Calculated properties

## gaseous CH2FCH2F, name: 1,2-difluoroethane
CCSD(T)//ωB97X-D3(BJ) results
vertical IE: 12.69 eV
adiabatic IP: 11.45 eV

## gaseous BF3(OMe2), name: (dimethyl ether)trifluoroboron
ωB97M-V//ωB97X-D3(BJ) results
remark: not checked against measurements
vertical IE: 12.13 eV
adiabatic ionization potential (cation consists of loosely bound fragments): 10.18 eV
adiabatic electron affinity EA_ad (anion fragments into a weakly bound complex): 0.91 eV

## gaseous MoCl2(OEt), name: dichloro(ethoxo)molybdenum
B2GP-PLYP-D3(BJ)//ωB97X-D3(BJ) results
remark: not checked against measurements
vertical IE: 8.36 eV
adiabatic IP: 7.71 eV
EA_vert: 0.90 eV
adiabatic electron affinity: 1.60 eV
anion VDE: 2.56 eV

## gaseous FeO, name: iron monoxide
CCSD(T)//ωB97X-D3(BJ) results
vertical IE: 8.48 eV
adiabatic IP: 8.47 eV

## gaseous Pt(OH)2, name: dihydroxoplatinum
r2SCAN-D4//ωB97X-D3(BJ) results
remark: not checked against measurements; a ground state's spin is unsure
vertical IE: 9.49 eV
adiabatic IP: 9.42 eV
EA_vert: 2.05 eV
adiabatic electron affinity: 2.32 eV

## gaseous TaO(OH)2, name: dihydroxooxotantalum
B2GP-PLYP-D3(BJ)//ωB97X-D3(BJ) results
remark: not checked against measurements
vertical IE: 8.18 eV
adiabatic IP: 7.69 eV
EA_vert: 1.03 eV
adiabatic electron affinity: 1.16 eV
anion VDE: 1.26 eV

## gaseous VCl4, name: vanadium tetrachloride
CCSD(T)//ωB97X-D3(BJ) results
remark: not checked against measurements; a large triples correction
vertical IE: 8.97 eV
adiabatic IP: 8.90 eV
EA_vert: 3.41 eV
adiabatic electron affinity: 3.87 eV
anion VDE: 4.27 eV

## gaseous Fe(C4H6), name: (butadiene)iron
CCSD(T)//ωB97X-D3(BJ) results
remark: not checked against measurements
vertical IE: 6.95 eV
adiabatic IP: 6.56 eV
EA_vert: 0.46 eV

## gaseous AlH(vinyl), name: hydrido(vinyl)aluminium
r2SCAN-D4//ωB97X-D3(BJ) results
remark: not checked against measurements
vertical IE: 7.53 eV
adiabatic IP: 6.78 eV
EA_vert: 0.65 eV
adiabatic electron affinity: 0.92 eV
anion VDE: 1.22 eV

## gaseous ZrCl(OMe)2, name: chlorodimethoxozirconium
ωB97M-V//ωB97X-D3(BJ) results
remark: not checked against measurements
vertical IE: 6.70 eV
adiabatic IP: 6.49 eV
EA_vert: 0.47 eV
adiabatic electron affinity: 0.56 eV
anion VDE: 0.57 eV

## gaseous B2Br4, name: diboron tetrabromide
ωB97M-V//ωB97X-D3(BJ) results
vertical IE: 10.08 eV
adiabatic IP: 9.55 eV

## gaseous Mn(EtCp)2, name: bis(ethylcyclopentadienyl)manganese
B2GP-PLYP-D3(BJ)//ωB97X-D3(BJ) results
remark: a ground state's spin is unsure
vertical IE: 5.51 eV

## gaseous YH2, name: yttrium dihydride
PBE0-D3(BJ)//ωB97X-D3(BJ) results
remark: not checked against measurements
vertical IE: 6.29 eV
adiabatic IP: 6.22 eV
EA_vert: 0.73 eV
adiabatic electron affinity: 0.77 eV
anion VDE: 0.79 eV

## gaseous TiCl2(OMe)2, name: dichlorodimethoxotitanium
ωB97M-V//ωB97X-D3(BJ) results
remark: not checked against measurements
vertical IE: 10.76 eV
adiabatic IP: 9.98 eV
EA_vert: 0.96 eV
adiabatic electron affinity: 1.83 eV
anion VDE: 2.49 eV

## gaseous GaI, name: gallium monoiodide
PBE0-D3(BJ)//ωB97X-D3(BJ) results
vertical IE: 8.98 eV

## gaseous AlMe(OAc), name: (acetato)(methyl)aluminium
CCSD(T)//ωB97X-D3(BJ) results
remark: not checked against measurements
vertical IE: 7.07 eV
adiabatic IP: 6.00 eV
EA_vert: 0.52 eV
adiabatic electron affinity: 0.94 eV
anion VDE: 1.41 eV

## gaseous InH2(NH3), name: amminedihydridoindium
B2GP-PLYP-D3(BJ)//ωB97X-D3(BJ) results
remark: not checked against measurements
vertical IE: 6.52 eV
adiabatic IP: 5.56 eV
EA_vert: 0.25 eV
adiabatic electron affinity EA_ad (anion fragments into a weakly bound complex): 0.98 eV
negative-ion vertical detachment energy (ion made up of loosely held fragments): 1.87 eV

## gaseous Ir(PF3)4, name: tetrakis(trifluorophosphine)iridium
ωB97M-V//ωB97X-D3(BJ) results
remark: not checked against measurements
vertical IE: 8.11 eV
adiabatic IP: 6.97 eV
EA_vert: 2.89 eV
adiabatic electron affinity: 4.00 eV
anion VDE: 4.87 eV

## gaseous MgEt2, name: diethylmagnesium
CCSD(T)//ωB97X-D3(BJ) results
remark: not checked against measurements
vertical IE: 8.10 eV
adiabatic IP: 7.62 eV
adiabatic electron affinity: 0.16 eV
anion VDE: 0.58 eV

## gaseous Si(GeH3)F3, name: trifluoro(germyl)silane
r2SCAN-D4//ωB97X-D3(BJ) results
remark: this method's mean absolute error is over its lab check's limit
vertical IE: 11.29 eV

## gaseous IF4, name: iodine tetrafluoride
r2SCAN-D4//ωB97X-D3(BJ) results
remark: not checked against measurements
vertical IE: 11.18 eV
adiabatic IP: 9.78 eV
EA_vert: 3.10 eV
adiabatic electron affinity: 4.50 eV
anion VDE: 4.79 eV

## gaseous IrO2(OH)2, name: dihydroxodioxoiridium
PBE0-D3(BJ)//ωB97X-D3(BJ) results
remark: not checked against measurements
vertical IE: 9.67 eV
adiabatic IP: 9.41 eV
EA_vert: 1.85 eV
adiabatic electron affinity: 2.81 eV

## gaseous Mg(NHMe)2, name: bis(methylamido)magnesium
ωB97M-V//ωB97X-D3(BJ) results
remark: not checked against measurements
vertical IE: 7.98 eV
adiabatic IP: 7.69 eV
adiabatic electron affinity: 0.16 eV
anion VDE: 0.68 eV

## gaseous In(NMe2)3, name: tris(dimethylamido)indium
PBE0-D3(BJ)//ωB97X-D3(BJ) results
remark: not checked against measurements
vertical IE: 7.09 eV
adiabatic IP: 6.87 eV
adiabatic electron affinity: 0.92 eV
anion VDE: 1.49 eV